DFT results

clean Si(100)-p(2×2) with buckled dimers, B atom (bonded to 3 H, and to 2 Si of the surface) of intact adsorbed BH3, coverage 0.85 per nm²
functional: r²SCAN on r²SCAN+rVV10 geometries
remark: partly dissociated, with a bond stretched by over 18%
Bader charge on B in the ground state: 0.87 e
atoms-in-molecules (AIM) charge on B with the core vacancy present and its charge counted: -0.71 e
Bader electrons gained by the adsorbate upon core-hole creation (overestimates the charge transfer): 0.80

AlNi (Pm$\bar{3}$m), B bound to the Al vacancy, B next to 8 Ni and 6 Al
functional: r²SCAN
Bader charge on B: -0.27 e
volume of the B atom's Bader basin: 9.0 Å^3

Ge (P63/mmc), B on Ge's site at the I3 (T2) stacking fault on (0001), charge -1
functional: r²SCAN (VASP)
Bader charge of B at the site nearest the fault plane: -0.3 e
distance from B on the site closest to the fault plane to its nearest Ge neighbor: 2.146 angstrom
B off-site displacement (site nearest the fault plane): 0.01 angstrom
Bader charge of B far from the fault: -0.3 e
shortest nearest-neighbour distance d(B–Ge) at a site remote from the fault: 2.147 angstrom
off-site shift Δr(B) at a site remote from the fault: 0.01 angstrom

clean m-HfO$_2$($\bar{1}$11), B atom (in B2H6; bonded to 3 H, and to O of the surface) of reacted B2H6 (rearranged), coverage 0.76 per nm²
functional: r²SCAN on r²SCAN+rVV10 geometries
remark: other products may be lower
Bader charge on B in the ground state: 1.97 e
atoms-in-molecules (AIM) charge on B with the core vacancy present and its charge counted: 0.69 e
Bader electrons gained by the adsorbate upon core-hole creation (overestimates the charge transfer): 0.52

gaseous borane (BH3), B atom (bonded to 3 H), isolated molecule
functional: r²SCAN on r²SCAN+rVV10 geometries
Bader charge on B in the ground state: 1.85 e
atoms-in-molecules (AIM) charge on B with the core vacancy present and its charge counted: 0.08 e

SiC (P6$_3$mc), B_C at the (0001) double Shockley stacking fault (2SSF) of type (6,2), 4H polytype, Zhdanov numbers counted towards the Si face, charge -1
functional: r²SCAN (VASP)
Bader charge of B at the site nearest the fault plane: -2.6 e
distance from B on the site closest to the fault plane to its nearest Si neighbor: 1.904 angstrom
B off-site displacement (site nearest the fault plane): 0.00 angstrom
Bader charge of B far from the fault: -2.6 e
shortest nearest-neighbour distance d(B–Si) at a site remote from the fault: 1.905 angstrom
off-site shift Δr(B) at a site remote from the fault: 0.01 angstrom

dried amorphous SiO2, with strained, exposed Si and 1.4 free OH per nm², B atom (bonded to 3 F, and to O of the surface) of intact adsorbed BF3, coverage 0.69 per nm²
functional: r²SCAN on r²SCAN+rVV10 geometries
remark: one small patch, and a learned potential made the glass; the surface is metastable, as it has a lower form; at best metastable, as a reacted form is lower
Bader charge on B in the ground state: 2.46 e
atoms-in-molecules (AIM) charge on B with the core vacancy present and its charge counted: 2.33 e
Bader electrons gained by the adsorbate upon core-hole creation (overestimates the charge transfer): 0.40

Os (P6$_3$/mmc), B on an interstitial site at the deformation-type I2 stacking fault on (0001)
functional: r²SCAN
Q$_{Bader}$(B), lowest-energy fault site: -0.17 e
shortest interatomic distance from B at its lowest-energy position in the fault: 2.076 angstrom
Bader charge of B far from the fault: -0.21 e
shortest interatomic distance to B at a site far from the fault: 2.035 angstrom
relaxation volume Ω$_{rel}$ in the bulk-like region distant from the fault: 8.2 Å^3

pristine Mo(110), B atom (bonded to 3 F, and to 3 Mo of the surface) of intact adsorbed BF3, coverage 0.89 per nm²
functional: r²SCAN on r²SCAN+rVV10 geometries
Bader charge on B in the ground state: 1.69 e
atoms-in-molecules (AIM) charge on B with the core vacancy present and its charge counted: 1.35 e
Bader electrons gained by the adsorbate upon core-hole creation (overestimates the charge transfer): 0.81

Al$_3$Ti (I4/mmm), B interstitial, most stable site, B next to 5 Al and 1 Ti
functional: r²SCAN
Bader charge on B: -3.23 e
volume of the B atom's Bader basin: 21.3 Å^3

Pt (Fm-3m), B trapped at a vacancy, B next to 5 Pt
functional: r²SCAN
remark: run without spin, though r2SCAN would give the crystal moments
Bader charge on B: 0.74 e
volume of the B atom's Bader basin: 5.8 Å^3

hydroxylated α-Al$_2$O$_3$(0001) surface with 15.3 bridging OH groups per nm², B atom (bonded to 3 C, and to O of the surface) of intact adsorbed BMe3, coverage 0.73 per nm²
functional: r²SCAN on r²SCAN+rVV10 geometries
Bader charge on B in the ground state: 2.01 e
atoms-in-molecules (AIM) charge on B with the core vacancy present and its charge counted: 0.38 e
Bader electrons gained by the adsorbate upon core-hole creation (overestimates the charge transfer): 0.37

InAs (F-43m), B on In's site at the antiphase boundary on (110), after sliding sideways from the ideal structure, charge 0
functional: r²SCAN
Bader charge of B at the site nearest the fault plane: 0.00 e
d$_{min}$(B–X) at the site nearest the fault plane, X = any neighboring atom: 2.157 angstrom
Bader charge of B far from the fault: 0.24 e
shortest interatomic distance to B at a site far from the fault: 2.179 angstrom
relaxation volume Ω$_{rel}$ in the bulk-like region distant from the fault: -38.4 Å^3

BN (F$\bar{4}$3m), N monovacancy, charge +1, atom: B with 3 N at 1.52 Å, 1.7 Å from the defect
functional: r²SCAN
remark: the vacancy's electrons may be shared out unevenly
ground-state Bader charge of B: 1.88 e
B Bader charge variation ΔQ with respect to the perfect lattice: -0.31 e

amorphous Si$_3$N$_4$ bearing 4.3 NH$_2$ groups and 4.3 NH groups per square nanometer, B atom (bonded to 3 F, and to N of the surface) of intact adsorbed BF3, coverage 0.86 per nm²
functional: r²SCAN on r²SCAN+rVV10 geometries
remark: one small patch, and a learned potential made the glass; the surface is metastable, as it has a lower form
Bader charge on B in the ground state: 2.43 e
atoms-in-molecules (AIM) charge on B with the core vacancy present and its charge counted: 2.15 e
Bader electrons gained by the adsorbate upon core-hole creation (overestimates the charge transfer): 0.56

AlRu (Pm$\bar{3}$m), B interstitial, most stable site, B next to 2 Al and 4 Ru
functional: r²SCAN
Bader charge on B: -0.96 e
volume of the B atom's Bader basin: 9.0 Å^3